HSE06 gives Ti on Hf's site next to a vacancy of Hf in monoclinic HfO2 (P21/c) (remark: the host may rearrange around Ti_Hf–v_Hf(0); Ti_Hf–v_Hf can rearrange into a lower defect) a M_tot (q = 0) of 0 μB. HSE06 predicts that the H interstitial complexed with an O vacancy in monoclinic zirconium(IV) oxide has a M_tot (q = +3) of 0 μB, a M_tot (q = -1) of 0 μB and a M_tot (q = -2) of 1 μB. HSE06 predicts that C on Si's site next to Mg on Si's site in α-quartz SiO2 (P3221) (remark: C_Si–Mg_Si(+2) can rearrange into a lower defect; the host may rearrange around C_Si–Mg_Si(+2); C_Si–Mg_Si can rearrange into a lower defect) has a M_tot (q = +2) of 2 μB. HSE06 gives a Mg substitutional on Al complexed with a Ga substitutional on Al in θ-aluminum(III) oxide a M_tot (q = +1) of 2 μB, a M_tot (q = 0) of 1 μB and a M_tot (q = -1) of 0 μB.